free-standing (1̄01) slab of monoclinic (P21/c) ZrO₂ with 8 cation layers, with 4 H2O taken up on each face per 35 Å² cell by r2SCAN+rVV10 (remark: the same calculation in HSE06 missed its lab check; some molecules are loosely bound and turn easily; sensitive to the arrangement of H; the k-mesh can miss a band edge) => ionisation energy (from the bulk band edge, mean of both faces) 6.25 eV
free-standing Hf₀.₅Zr₀.₅O₂ slab (parent phase: polar orthorhombic Pca21, orientation: (011), cation layers: 6), polar axis c, Hf and Zr in alternate planes, bare by one-shot HSE06 on r2SCAN+rVV10 orbitals and geometries (remark: not checked against measurements; it may have no barrier to the lower form; only metastable; the k-mesh can miss a band edge) => ionisation energy (polarization's positive face) 6.44 eV, ionisation energy (polarization's negative face) 7.12 eV, electron affinity (polarization's positive face) 1.85 eV, electron affinity (polarization's negative face) 2.53 eV, calculated band gap (counting any surface states) 4.59 eV
free-standing HfO₂ slab (parent phase: polar orthorhombic Pca21, orientation: (100), cation layers: 8), polar axis c, bare by one-shot HSE06 on r2SCAN+rVV10 orbitals and geometries (remark: not checked against measurements; the k-mesh can miss a band edge) => ionisation energy (mean of both faces) 8.44 eV, electron affinity (mean of both faces) 2.91 eV, calculated band gap (counting any surface states) 5.53 eV